## Ru substituting for Al at the coincidence interface of Al-terminated θ-CuAl2(001) with two sheets of graphene, most open Al site substituted, 1 solute/1.08 nm², supercell of 3:20 surface cells, relative rotation 15°, strain in graphene 3.5% and -0.4%
r2SCAN+rVV10 results
remark: not checked against measurements; an idealized interface, with no sites tried inside the graphene; the solute relaxes over 1 Å off that site
impurity segregation energy with respect to a substitutional lattice site in bulk CuAl2 (negative if bound): -0.01 eV

## Mn substituting for Cu at the coincidence interface of Al-terminated θ-CuAl2(001) with TiN(001), one solute atom per 0.72 nm², matched at 1:4 surface cells, rotated by 0°, TiN strained by 0.3% and 0.3%
RPBE results
remark: not checked against measurements; an idealized interface, with no sites tried inside the TiN
minimum segregation energy over all sites, relative to a substitutional site in bulk CuAl2 (negative if bound): -0.44 eV

## Sn-for-Cu substitution at the (112)[1-10] symmetric tilt grain boundary in the θ phase CuAl2, solute on the most highly compressed Cu site, 0.83 nm² of boundary per solute atom
r²SCAN results
remark: not checked against measurements
impurity segregation energy with respect to a substitutional lattice site in bulk CuAl2 (negative if bound): 0.13 eV

## Al-terminated θ-CuAl2(001)/O-terminated α-quartz SiO2(0001) coincidence interface with Mn on the Al site, substitution at the most open Al site, coverage one solute per 1.08 nm², 3 and 5 surface cells matched, relative rotation 15°, SiO2 strained 3.5% and -0.4%
r²SCAN results
remark: not checked against measurements; an idealized interface, with no sites tried inside the SiO2; the partner has distorted
impurity segregation energy with respect to a substitutional lattice site in bulk CuAl2 (negative if bound): 0.09 eV